Calculations on AlFI<sub>2</sub>/Ni<sub>2</sub>Al<sub>3</sub>(10-11) (Al-terminated) with detailed balance with unit sticking on r2SCAN+rVV10//rev-vdW-DF2 (remark: the same calculation in rev-vdW-DF2 missed its lab check on binding energies) yield a base-10 logarithm of the desorption rate constant in s⁻¹ at 200 °C of -12.9, a base-10 logarithm of the desorption rate constant in s⁻¹ at 300 °C of -7.7 and a base-10 logarithm of the desorption rate constant in s⁻¹ at 400 °C of -4.1. Calculations on CH<sub>3</sub>CHCH<sub>2</sub>(ads) on the mixed Si–Ti termination of C54-TiSi<sub>2</sub>(131) (unit cell edges a < b < c) with detailed balance with unit sticking on r2SCAN+rVV10//rev-vdW-DF2 (remark: the same calculation in rev-vdW-DF2 missed its lab check on binding energies) yield a base-10 logarithm of the desorption rate constant in s⁻¹ at 200 °C of 3.4, a base-10 logarithm of the desorption rate constant in s⁻¹ at 300 °C of 6.0 and a base-10 logarithm of the desorption rate constant in s⁻¹ at 400 °C of 7.7. With detailed balance with unit sticking on optB88-vdW//rev-vdW-DF2, we obtain for Al(N(CH3)2)2Cl adsorbed on Al/Cu-terminated η2-CuAl(001) (axes b < c < a) (remark: the same calculation in rev-vdW-DF2 missed its lab check on binding energies) a base-10 logarithm of the desorption rate constant in s⁻¹ at 200 °C of -15.2, a base-10 logarithm of the desorption rate constant in s⁻¹ at 300 °C of -9.1 and a base-10 logarithm of the desorption rate constant in s⁻¹ at 400 °C of -4.8. Calculations on cyclo[C(CHCH<sub>3</sub>)CHCHCHCH]/NiAl(100) adsorption system (Al-terminated surface) with detailed balance with unit sticking on r2SCAN+rVV10//rev-vdW-DF2 (remark: the same calculation in rev-vdW-DF2 missed its lab check on binding energies) yield a base-10 logarithm of the desorption rate constant in s⁻¹ at 200 °C of -20.0, a base-10 logarithm of the desorption rate constant in s⁻¹ at 300 °C of -13.2 and a base-10 logarithm of the desorption rate constant in s⁻¹ at 400 °C of -8.5.